crystal	symmetry	system	method	remark	effective mass of electrons [m_0]
monoclinic Lu2OS2	P21/c, No. 14	at 10 GPa	r²SCAN	doubtful	1.47
trigonal Hf2SnS2Se4	P3m1, No. 156	-	OFR2	-	0.46
tetragonal Na2ZnSiSe4	I-4, No. 82	at 2 GPa	HSE	-	0.23
orthorhombic BaPbSn2O6	Pmm2, No. 25	(010) in-plane biaxial strain of -4.5%	GGA-PBEsol	-	0.26
trigonal NaTlZn2P2	P-3m1, No. 164	-	MS-B86bl	-	0.35
trigonal rubidium lithium molybdate	P31c, No. 159	(0001) in-plane biaxial strain of -0.5%	GGA-PBEsol	doubtful	4.41
SnC2N2Se2	P-1	at 2 GPa	r2SCAN+rVV10	-	1.29
trigonal GaSiO3	P-31m, No. 162	[1-100], [0001] shear strain component = +2.25%	GGA-PBEsol	-	0.39
monoclinic HfSi3O8	C2/m, No. 12	-	revTPSS	-	0.90
orthorhombic carbon dioxide	Pbcn, No. 60	at 1.5 GPa	TASK	doubtful	3.10
rhombohedral InAlSb2	R3m, No. 160	(0001) in-plane biaxial strain of -2%	r²SCAN	-	0.18
orthorhombic LiHTe	Pmc21, No. 26	-	WC	doubtful	0.46